Simulation summary

Si: the Si(001) surface with 2 Ge, 1 Sb and 1 Si added, structure a49467 / PBEsol / energy from the start 0.10 eV
HfO2: monoclinic HfO2 with 1 Ag, 1 C, 1 O and 1 H added, in charge state +2, structure e66b34 / PBEsol / energy from the start 1.26 eV
Al2O3: α-Al2O3 with 1 C, 1 N and 1 O added, and 2 Al removed, in charge state −1, structure 50b215 / PBEsol / energy from the start -2.40 eV
InP: the InP(110) surface with 2 O and 1 S added, structure a30c05 / PBEsol / energy from the start -3.78 eV
GaN: the GaN(10−10) surface with 1 O and 3 H added, structure 7ec273 / PBEsol / energy from the start -0.21 eV
SiC: 4H-SiC with 3 C and 1 O added, and 2 Si removed, structure 862e5e / PBEsol / energy from the start -4.48 eV
ZrO2: monoclinic ZrO2 with 1 C and 2 Si added, and 2 Zr removed, structure d6abef / PBEsol / energy from the start 0.09 eV